PbCdI4 (space group P4/mmm); TPSS; calculated band gap Eg: 0.25 eV
trigonal MoVTa₂C₂ (space group P3m1, No. 156); SCAN; DOS within ~0.2 eV of EF: 0.417 states/eV per atom
tetragonal GaCo₃Mn₃Ge (space group P4mm, No. 99), +2% uniaxial deformation along [001]; DFT-PBEsol; magnetic moment per atom: 1.18 μB/atom
monoclinic Mg₄SeTe₃ (space group Pm, No. 6); DFT (LDA) (remark: doubtful: it includes the strain energy of another functional's geometry); formation energy: -0.92 eV per atom
orthorhombic GeSi₃O₈ (space group Cmmm, No. 65); DFT-PBEsol; volume per atom: 8.2 Å3/atom
InScAl2N4 (space group Pm), on the lattice of InGaAl2N4; DFT-PBEsol; conduction-band effective mass: 0.27 m0
orthorhombic MoW₃O₁₂ (space group Amm2, No. 38), -2.4% uniaxial deformation along [010]; DFT-PBE; E(ε) − E(0): 5.664 meV/atom; axial stress under uniaxial loading (tensile positive): -5.095 GPa
CuAu-ordered Ga2AsP (space group P-4m2); DFT-PBE (remark: doubtful); average high-frequency dielectric constant: 13.06; isotropically averaged refractive index n(λ → ∞): 3.614